Computed values

Compound  System  Functional  Remark  Shortest distance from the molecule's H to an inhibitor's H [Å]  Height of the precursor's Ti above the undisturbed layer's top heavy atom [Å]  Net Bader charge of the adsorbed molecule [e]
amorphous Si3N4 with surface densities of 4.3 NH2 and 4.3 NH per nm²  tetrakis(dimethylamido)titanium adsorbed on a full inhibitor layer of acetic acid (bound by AcOH + NH2* → C2H3O2* + NH3; 4.3 per nm²), less one molecule per cell,, 1.16 nm² surface unit cell  r2SCAN+rVV10  one patch of a glass that a learned potential made; the slab has a lower form  2.21  1.6  0.02